The (114) face of Mg5SeS4 [#139] was studied in r2SCAN+rVV10, where its E_surf equals 0.76 J/m2.

Within r²SCAN, the (101) surface of Cu4SiP8 [I41/a] is found to have an E_surf of 0.85 J/m2.

Within GGA-PBEsol, the (10-10) face of LiTaTeO6 [#146] is found to have an E_surf of 1.34 J/m2.

Within r²SCAN, the (201) face of bismuth copper indium oxide (Bi12CuIn3O28) [#5] (remark: may be polar) is found to have an E_surf of 0.68 J/m2.

The (010) face of GdFeO3-type NaPaO3 was studied in r2SCAN+rVV10, where its E_surf equals 1.23 J/m2.

Within r²SCAN, the (2-10) face of La7InTa8O8N16 [#8] (remark: may be polar) is found to have an E_surf of 1.48 J/m2.

Within r²SCAN, the (0001) surface of Ti3NbAl2 [P-3m1] is found to have an E_surf of 2.03 J/m2.

The (13-3) face of sodium titanium oxide (Na2TiO3) [#15] was studied in r²SCAN, where its E_surf equals 0.57 J/m2.

Within r2SCAN+rVV10, the (01-12) surface of Ag3Sb4Te8 [R-3m] is found to have an E_surf of 0.42 J/m2.

The (0001) face of intermetallic Sc2Al [#194] was studied in r2SCAN+rVV10, where its E_surf equals 1.62 J/m2.

Within r²SCAN, the (20-21) face of intermetallic LaNi3Cu2 [#191] (spin polarisation off) is found to have an E_surf of 1.69 J/m2.

The (12-32) face of intermetallic Zr2NiAl3 [#166] was studied in r2SCAN+rVV10, where its E_surf equals 2.25 J/m2.